Within r2SCAN-D4//ωB97X-D3(BJ), the gas-phase dissociative ionization e⁻ + Hf(NH2)(NMe2) → Hf(NH2) + NMe2⁺ (rearranged) + 2 e⁻ (remark: not checked against measurements) is found to have a thermodynamic energy threshold E_thr at 0 K of 9.66 eV.
Within ωB97M-V//ωB97X-D3(BJ), the gas-phase dissociative ionization e⁻ + W(CO)4(thf) → W(CO)3(thf) + CO⁺ + 2 e⁻ (thf: tetrahydrofuran) (remark: not checked against measurements) is found to have a thermodynamic energy threshold E_thr at 0 K of 16.00 eV.
Within PBE0-D3(BJ)//ωB97X-D3(BJ), the gas-phase dissociative electron attachment e⁻ + Zr(NCO)(NMe2)3 → Zr(NCO)(NMe2)2 + NMe2⁻ (remark: not checked against measurements) is found to have a thermodynamic energy threshold E_thr at 0 K of 3.31 eV.
the gas-phase ion-pair formation e⁻ + NbF5(OH2) → NbF5⁻ + H2O⁺ + e⁻ was studied in CCSD(T)//ωB97X-D3(BJ) (remark: not checked against measurements), where its thermodynamic energy threshold E_thr at 0 K equals 11.46 eV.